Formula	Space group	Functional	Volume per atom [Å^3/atom]
BiK2CsF6	R3, rhombohedral	DFT-HSE06	23